{"compound": "PtTe5", "system": "(100) film, about 10 Å thick, with S for the outermost Te", "method": "r2SCAN meta-GGA", "work function Φ [eV]": 5.79}
{"compound": "YCaTeSe", "space_group": "R3m", "system": "(11-20) facet, film thickness 4.2 Å", "method": "GGA-PBEsol", "work function Φ [eV]": 2.83}
{"compound": "GaMg2", "space_group": "P-62m", "system": "(10-10) facet, film thickness 18.7 Å", "method": "GGA-PBEsol", "work function Φ [eV]": 3.49}
{"compound": "VNb5", "space_group": "C2/m", "system": "(110) facet, film thickness 12.2 Å", "method": "r2SCAN meta-GGA", "work function Φ [eV]": 3.57}
{"compound": "Hf4TiZn5", "space_group": "P4/mmm", "system": "(101) surface, 9.5 Å film", "method": "BEEF-vdW", "work function Φ [eV]": 4.17}
{"compound": "ZrSc2N3", "system": "(001)-oriented film, ~10 Å slab cut parallel to {110} of the cubic parent structure, with In occupying the outermost Sc sites", "method": "GGA-PBEsol", "work function Φ [eV]": 4.53}
{"compound": "Al2AgTi", "space_group": "I-4m2", "system": "(100) facet, film thickness 3.9 Å", "method": "r²SCAN+SOC", "work function Φ [eV]": 3.88}
{"compound": "La5Zn4Al", "space_group": "P4/mmm", "system": "(110) surface, 10.4 Å film", "method": "r2SCAN meta-GGA", "work function Φ [eV]": 2.88}
{"compound": "CuMgCa", "space_group": "P4/nmm", "system": "(100) facet, film thickness 4.2 Å", "method": "r2SCAN meta-GGA", "work function Φ [eV]": 2.70}
{"compound": "Sr5Si4", "system": "(010)-oriented film, thickness ≈ 7 Å, La substituted for the outermost Sr", "method": "HSE06 hybrid DFT", "work function Φ [eV]": 3.31}
{"compound": "Ag7Au3", "space_group": "C2/m", "system": "(100) facet, film thickness 7.9 Å", "method": "HSE12s", "work function Φ [eV]": 4.11}
{"compound": "Ti2HfC2N", "space_group": "P3m1", "system": "(11-20) facet, film thickness 4.7 Å", "method": "r2SCAN meta-GGA", "work function Φ [eV]": 3.67}
{"compound": "In2AuNi", "space_group": "P-3m1", "system": "(11-20) facet, film thickness 4.2 Å", "method": "HISS", "work function Φ [eV]": 4.28}
{"compound": "Pt4Ta3", "system": "(110)-oriented film, thickness ≈ 7 Å, Nb substituted for the outermost Ta", "method": "EV93", "work function Φ [eV]": 4.02}
{"compound": "Heusler CuNi2Sb", "system": "(110) facet, film thickness 8.3 Å", "method": "HSE06 hybrid DFT", "work function Φ [eV]": 4.72}
{"compound": "TaCo4Ga3", "space_group": "I4/mmm", "system": "(100) surface, 4.1 Å film", "method": "GGA-PBEsol", "work function Φ [eV]": 4.84}
{"compound": "Bi4Y5Se", "space_group": "I4/m", "system": "(100) facet, film thickness 4.8 Å", "method": "HSE06 hybrid DFT", "work function Φ [eV]": 3.56}
{"compound": "Rh5RuY6", "space_group": "Cmmm", "system": "(010) facet, film thickness 14.3 Å", "method": "GGA-PBEsol", "work function Φ [eV]": 3.62}
{"compound": "NiCo4", "space_group": "Immm", "system": "(001) facet, film thickness 6.1 Å", "method": "r2SCAN meta-GGA", "work function Φ [eV]": 4.53}
{"compound": "PtIr2Fe", "system": "(100)-oriented film, thickness ≈ 8 Å, Co substituted for the outermost Fe", "method": "GGA-PBEsol", "work function Φ [eV]": 5.44}
{"compound": "Cu5ScY4", "space_group": "P4/mmm", "system": "(110) facet, film thickness 7.2 Å", "method": "GGA-PBEsol", "work function Φ [eV]": 3.29}
{"compound": "AuRh2Y4", "space_group": "R-3m", "system": "(10-11) facet, film thickness 8.2 Å", "method": "BEEF-vdW", "work function Φ [eV]": 2.89}
{"compound": "In3PdSc4", "system": "(110)-oriented film, film thickness ~9 Å, plane indexed on the ordered lattice, Ga replacing the outermost In atoms", "method": "GGA-PBEsol", "work function Φ [eV]": 3.63}
{"compound": "Ti5Si", "space_group": "Cmmm", "system": "(100) facet, film thickness 7.8 Å", "method": "vdW-DF-cx", "work function Φ [eV]": 3.32}
{"compound": "TiNiSi-type PtTiGe", "system": "(010) facet, film thickness 7.7 Å", "method": "GGA-PBEsol", "work function Φ [eV]": 4.61}
{"compound": "GaRuCrV", "space_group": "F-43m", "system": "(110) facet, film thickness 6.3 Å", "method": "SCAN+rVV10", "remark": "doubtful", "work function Φ [eV]": 4.78}
{"compound": "HfTi3Bi2P2", "space_group": "P3m1", "system": "(11-20) surface, 3.7 Å film", "method": "GGA-PBEsol", "work function Φ [eV]": 4.57}
{"compound": "AgCu", "space_group": "Cmmm", "system": "(001) surface, 9.6 Å film", "method": "GGA-PBEsol", "work function Φ [eV]": 4.28}
{"compound": "Ta8V", "space_group": "I4/mmm", "system": "(100) surface, 9.7 Å film", "method": "GGA-PBEsol", "work function Φ [eV]": 3.95}
{"compound": "Al3PdSr", "space_group": "I4mm", "system": "(100) facet, film thickness 10.8 Å", "method": "r2SCAN meta-GGA", "work function Φ [eV]": 3.77}
{"compound": "ZnNi8Si2", "space_group": "Immm", "system": "(001) facet, film thickness 5.3 Å", "method": "HSE06 hybrid DFT", "remark": "doubtful", "work function Φ [eV]": 4.60}
{"compound": "ordered W0.4Mo0.6", "space_group": "I4/mmm", "system": "(110) facet, film thickness 6.7 Å", "method": "HSE06 hybrid DFT", "work function Φ [eV]": 4.85}